1. Si: the Si(001) surface with 2 Ge, 1 Si and 2 H added, structure e0fc2a: PBEsol net change in energy since the start -0.60 eV